Ge₃Se₂O₄ (C2, #5) by WC → mean electron mass 0.28 m_e
GaYN₂ (P3m1, #156) by r²SCAN+rVV10 → mean electron mass 0.15 m_e
ordered Sc₀.₅Ga₀.₅N (P3m1, #156) by r2SCAN → mean electron mass 0.22 m_e
Rb3As5O9 (P31m), on the lattice of Cs3As5O9 by LDA → mean electron mass 0.65 m_e
BaSc2B2O7 (R32) by PBE → mean electron mass 0.64 m_e
Sc2InAlN4 (P4/mmm) by rSCAN → mean electron mass 0.34 m_e
TaTiScO₆ (P4₂nm, #102) by PBEsol+U → mean electron mass 1.85 m_e
GeTi₂O₆ (C222, #21) by PBE (remark: doubtful) → mean electron mass 1.58 m_e
Ruddlesden-Popper TiSr₂O₄, pressurized to 8 GPa by r2SCAN (remark: doubtful) → mean electron mass 0.62 m_e
ordered Ge₀.₅Si₀.₅O₂ (P2₁/c, #14), (010)-plane biaxial strain: +2.4% by PBE → mean electron mass 0.31 m_e
Ge2ZrTiO6 (Pmm2) by PBEsol → mean electron mass 0.44 m_e
KNa2SbI6 (P4/m) by r2SCAN → mean electron mass 0.12 m_e